We ran HSE06-D3//r2SCAN+rVV10 on Sn(NMe2)4 adsorbed on Si(100)-(2×1), with one NH2 and one H on each dimer, and every NH2 on the same side of the row (coverage 0.85 per nm², intact) (remark: not checked against measurements) and found that its E_ads (negative for stable adsorption) is -0.85 eV.
We ran rev-vdW-DF2 on the reaction Rh(Me-amd)(CO)2* → Rh(Me-amd)(CO)* + CO* on Rh(111) precovered with 5.1 C2H5 per nm² (1.57 nm² cell, Me-amd: N,N'-dimethylacetamidinate) (remark: this method missed its lab check on clean surfaces' barriers; any barrier to entering the layer is left out) and found that its E_a,app (from the gas-phase reactant) is -1.50 eV.
We ran DFT-PBEsol on the band of the antisymmetric C-H stretch of CH3 bonded to Si (5 modes per cell) at the reacting site after the step O-H* + HfCl4 → O-HfCl3* + HCl on α-cristobalite SiO2(101) surface with 2.4 trimethylsiloxy and 2.4 OH groups per nm² (1.6 nm² per periodic cell) (remark: not checked against measurements; one of several forms of this termination; the product may have lower forms; rough, from few k-points) and found that its sum of the two in-plane components of the infrared intensity per cell is 22 km/mol.
When the removal of one surface atom as IrO3(g) on initially clean Ir(100) after adsorption of 3.4 O atoms per nm² (1.18 nm² slab cell) is calculated with rev-vdW-DF2//r2SCAN+rVV10 (remark: not checked against measurements; an upper bound), the energy of removal at the most favourable site found, using surface ligands where any are needed is 6.46 eV.
When the activated complex for chlorine diffusion into the silicon-terminated (10-12) face of TaSi2 (Cl coverage 1.0 atoms/nm², between the most stable subsurface sites at depths of up to 2.15 Å and 2.15–4.3 Å) is calculated with rev-vdW-DF2 (remark: rough, as the saddle is mainly a motion of other atoms; the saddle leads to a state with a displaced host atom), the vibrational wavenumber of Cl in the frozen host (lower of two modes normal to the path) is 250 cm⁻¹ and the Cl vib. freq. (fixed host, higher of 2 modes ⊥ to path) is 448 cm⁻¹.
When the homogeneous gas-phase protolytic reaction between Si(CH3)4 and N2H4 producing Si(CH3)3(NHNH2) and CH4 is calculated with PBE0-D3(BJ)//ωB97X-D3(BJ) (remark: the same calculation in ωB97M-V missed its lab check on activation energies), the H(TS) − H(separated reactants) at 298 K on the singlet (S = 0) surface is 199.9 kJ/mol.
When the Ca–Hf complex (Ca_Y–Hf_Y) in cubic yttrium oxide (Ia-3, cubic) (charge -1, spin 1/2, on the Y site with 6 O at a mean 2.28 Å and the Y site with 6 O at a mean 2.28 Å, about C1 symmetry, nucleus: Y with 6 O at 2.24 to 2.39 Å, 3.8 Å from the atom with the most spin) is calculated with PBEsol on HSE06 geometries, the net unpaired spin inside the atomic Voronoi polyhedron is 0.117 electrons.
We ran transition-state theory on r2SCAN+rVV10 with PBEsol's prefactor on a single Ru adatom at a B step (with a triangular microfacet), with Ta in every third site of its edge, of Ru(0001) (remark: this method missed its lab check on barriers; the program warned about an electronic state; the slab's magnetism may be an artefact; the added element's arrangement is assumed) and found that its Γ_edge per path for hops along the step foot at 25 °C is 2.2 s⁻¹, its Γ_edge per path for hops along the step foot at 100 °C is 550 s⁻¹, its Γ_edge per path for hops along the step foot at 250 °C is 300000 s⁻¹ and its Γ_edge per path for hops along the step foot at 400 °C is 9.7e+06 s⁻¹.
We ran PBEsol ΔSCF on r2SCAN+rVV10 geometries on an F atom (bonded to Si of the surface; F-surface Si 1.61 Å) of reacted XeF2 (split into Xe (with no bond to the surface) and 2 × F (on Si)) on (100)-oriented Si0.5Ge0.5 with a bare surface (tilted dimers, p(2×2) superstructure) (adsorption density 0.82 nm⁻²) (remark: its lab check passed, but had no case like this; one random arrangement of the alloy; other products may be lower) and found that its F 1s binding energy (referenced to the vacuum level of the adsorbate-free surface, calibrated to one measured line) is 690.30 eV.
When a C atom (in C9H15Pt; bonded to 3 H and Pt; 5.1 Å above the adsorbate-free surface's top heavy atom) of the adsorbed product of the step Pt(MeCp)Me3 → C9H15Pt* + H* (Pt(MeCp)Me3 dissociates at a C-H bond of the ring's methyl) on Pt(111), with a quarter layer of O in fcc hollows (2×2) (coverage 0.94 per nm²) is calculated with RPBE ΔSCF on r2SCAN+rVV10 geometries (remark: its lab check passed, but had no case like this; the program warned about the relaxation's electronic state; the product may have lower forms; a charge-transfer final state, so the main line may lie higher), the C 1s core-level binding energy relative to E_F (calibrated against one experimental peak) is 283.87 eV.
We ran DFT-PBEsol on a 6-atom Re cluster on bare monoclinic HfO2(-111) (lowest form found, unreacted with the surface) (remark: the same calculation in r2SCAN+rVV10 missed its lab check; a cluster changed between flat and heaped in this method; the flat form isn't level) and found that its formation energy per metal atom (reference: bulk metal) is 2.77 eV and its cluster binding energy per atom with respect to atoms in vacuum (> 0 if bound) is 6.02 eV.
When Be interstitial migration in WC (tungsten carbide) (P-6m2, hexagonal) is calculated with PBEsol on r2SCAN geometries (remark: not checked against measurements), the migration energy in the (001) plane is 5.14 eV, the upper bound on the migration barrier for three-dimensional diffusion is 6.79 eV and the formation energy of the highest transition state for Be migration, referenced to bulk Be is 5.87 eV.
When the Ag–Li complex (Ag_Zn–Li_i) in ZnO (zinc oxide) (charge +1, spin 1/2, about Cs symmetry, nucleus: O with 1 Li at 1.83 Å, 3 Zn at 1.98 to 2.03 Å and 1 Ag at 2.38 Å, 2.38 Å from the atom with the most spin, mean of 2 alike) is calculated with PBEsol on HSE06 geometries, the isotropic hyperfine interaction with the oxygen-17 nucleus is -12.1 MHz, the uniaxial hyperfine constant b of the oxygen-17 nucleus (A∥ = a + 2b) is -11.5 MHz, the ¹⁷O quadrupolar coupling constant C_Q is 1.34 MHz and the net unpaired spin inside the atomic Voronoi polyhedron is 0.071 electrons.
When O_1 on Re(0001) is calculated with RPBE (remark: the same calculation in r2SCAN+rVV10 missed its lab check on barriers), the E_d (hopping, easiest direction) is 0.777 eV.
When a shorted capacitor of polar (Pca21) Hf0.5Zr0.5O2 (001) between Ti-ended TiN(111) electrodes (8 cation planes thick, ordered alloy, rock-salt TiN strained to fit the film, abrupt single-domain model, polarization counted from cubic fluorite, with W in place of all the outermost cations and 1 O added for each outermost cation at its top interface, polarized away from the top interface) is calculated with r2SCAN+rVV10 (remark: not checked against measurements; the film became distorted at an interface), the polarisation perpendicular to the film for its central atomic structure at E = 0, relative to Fm-3m fluorite is 37.0 μC/cm², the electric flux density at the center of the film is 32.2 μC/cm², the perpendicular strain ε_⊥ at the centre of the film, measured from bulk with the same in-plane lattice is 0.5 % and the mean cation–anion relative polar displacement along the plane normal in the bulk is 0.29 Å.
When the reaction Mo(CH2CHCH2)Cp(CO)2* + O* → MoCp(CO)2* + CH2CH(CH2)O* on Mo(111) is calculated with r2SCAN+rVV10//rev-vdW-DF2 (remark: the same calculation in rev-vdW-DF2 missed its lab check; a lower path, on which other bonds change too, may exist; the barrier may be far too high, as the path may not begin at the reactant's lowest pose; only an estimate, as no saddle converged), the activation energy relative to the separately adsorbed reactants is 1.49 eV.
We ran DFT (r2SCAN) on the Ge–Hf complex (Ge_Zr–Hf_Zr) in monoclinic zirconia (charge 0, atom: Hf with 7 O at 2.04 to 2.24 Å, part of the defect) and found that its QTAIM atomic charge of Hf in the ground state is 2.65 e.
When the Ca–Ge complex (Ca_Ga–Ge_Ga) in β-gallium oxide (charge +1, spin 1/2, on the Ga site with 4 O at a mean 1.84 Å and the Ga site with 6 O at a mean 2.00 Å, about C1 symmetry, nucleus: O with 3 Ga at 1.84 to 1.96 Å, 2.81 Å from the atom with the most spin) is calculated with hybrid DFT (HSE06), the p contribution to the site's PAW-sphere spin magnetisation is 0.049 electrons.
When F_i in a-In-Ga-O (In:Ga = 2:1) is calculated with HISS (remark: a learned potential made the glass; not checked against measurements; a lower hop is often missed; one hop doesn't show how mobile it is), the site-to-site σ of the lowest single-hop barrier, F moving in charge state -1 is 0.61 eV.
When an O atom (bonded to 1 In, 1 Ga and 1 Zn; 2.65 Å from the defect) at interstitial H (charge -1; as a hydroxyl; nearest metals Ga at 2.3 Å, In at 2.5 Å, Ga at 2.5 Å, In at 2.6 Å and In at 2.9 Å) in a-InGaZnO (In:Ga:Zn = 3:2:1) is calculated with DFT (r2SCAN) (remark: such values missed their lab check; a learned potential made the glass; metals trap two of the electrons, and in HSE06 such forms are almost never as stable as charge +1; includes a lasting rearrangement of the glass), the nuclear quadrupole coupling constant C_Q of ¹⁷O is 4.20 MHz and the EFG asymmetry parameter η is 0.38.
We ran LC-ωPBE-D3(BJ)/SMD//B3LYP-D4 on the Si-Ge bond-breaking step in wet etching of SiGe (modeled by the Si(OH)F2-GeH3 cluster) by liquid water (neat H₂O, associative path, 3 added explicit H₂O) (remark: this method missed its lab check; ωB97M-V's barriers for Ge and SiGe are far above those from measured etch rates) and found that its largest free energy barrier at 25 °C measured from the reactants or any preceding minimum is 87.7 kJ/mol and its log10 of the pseudo-first-order Eyring rate constant per bond in s⁻¹ at 25 °C in pure water is -2.6.
We ran rev-vdW-DF2 on an ordered monolayer of the phosphonic acid C12H27O3P (R-PO(OH)2 → RPO3H* + H*, R = dodecyl, H* on a surface anion) on bare (1-102) surface of α-Al2O3 (remark: this kind of calculation missed its lab check; at one density or more, protons moved, so the layer isn't quite the equation's product) and found that its most favorable packing density by energy per molecule (2.74 or 4.11) is 4.11 molecules/nm².
We ran HSE06-D3(BJ)//r2SCAN+rVV10 on the reaction Si2Cl6(g) → Si2Cl5* + Cl* (dissociative adsorption) at two bonded surface atoms (bare Ge and bare Ge) on otherwise H-covered Ge(110) (1.36 nm² cell) (remark: not checked against measurements) and found that its adsorption energy prior to reaction, negative for binding is -0.66 eV and its E_rxn (product vs. separated reactants) is -1.79 eV.
We ran HSE06 on r2SCAN geometries on a Zn atom (bonded to 5 O at 1.92 to 2.50 Å) in a-InGaZnO (In:Ga:Zn = 2:1:3) (quenched structure 5, no defects) (remark: such values missed their lab check; a learned potential made the glass) and found that its ⁶⁷Zn quadrupole coupling C_Q (eQV_zz/h) is 12.2 MHz.